Computed values

Calculations on YLuO₃ (space group R3̄c, No. 167) with DFT-PBEsol yield an a-axis length of 5.808 angstrom, a c of 14.16 angstrom, a D_calc of 7.513 g/cm3 and an average distance from each atom to its closest neighbor of 2.157 angstrom. With DFT-r2SCAN, we obtain for ordered GeTe₀.₅S₀.₅ (space group P4/mmm, No. 123) a D_calc of 5.415 g/cm3, an average distance from each atom to its closest neighbor of 2.859 angstrom, an a-axis length of 4.044 angstrom, a c of 5.718 angstrom and an avg. NN distance at the Ge site (6 neighbors) of 2.859 angstrom. Experimentally, ZnS (phase not stated) has a hole mass of 0.57 m_e (weighted average). Calculations on 15R-ZnS (space group R3m) with DFT-PBE yield a hole effective mass (harmonic mean over directions) of 0.389 m_e. With DFT-PBE, we obtain for PbMgSSe (space group R3m, No. 160) a static relative permittivity of 14.1. Calculations on CaPbHfTiO6 (space group P-42c) with MACE-MPA-0 (machine-learned potential) yield a volume per atom of 12.9 Å3/atom. Calculations on Ta₅TiC₆ (space group Pmmm, No. 47) with DFT-PBE yield a volume per atom of 11.1 Å3/atom. With HSE03, we obtain for PbFe₂TiO₆ (space group R3, No. 146) a theoretical minimum direct band gap of 2.389 eV and a maximum local spin moment of 4.133 μB. With GW (G0W0 from PBEsol), we obtain for ordered MoS₁.₂₅Se₀.₇₅ (space group Pm, No. 6) (Pm-type order, 50% pairs of dissimilar atoms) a theoretical minimum direct band gap of 1.514 eV. Calculations on LiAlHf₂O₆ (space group Pmm2, No. 25) with MACE-MPA-0 (machine-learned potential) yield a volume per atom of 12.9 Å3/atom. With DFT-PBE, we obtain for VRuO₄ (space group Cmmm, No. 65) (uniaxial strain ∥ [001]: +1.2%) an a-axis length of 6.558 angstrom, a cell length b of 6.645 angstrom, a c of 2.833 angstrom, a D_calc of 5.811 g/cm3, an average distance from each atom to its closest neighbor of 1.924 angstrom and a distance from vanadium to the closest atom in its first coordination shell of 1.907 angstrom. As measured, unstrained BaTiO3 (Pm-3m) has a band gap of 3.41 eV (thermal gap from high-temperature equilibrium conductivity (above 600 C), conductivity minimum vs PO2). With HSE03, we obtain for cubic BaTiO₃ (uniaxial strain ∥ [110]: -2.4%) a theoretical band gap of 2.89 eV. With DFT-PBEsol, we obtain for PbGe₂C₃ (space group P3m1, No. 156) a formation energy from the elements of 0.86 eV atom⁻¹.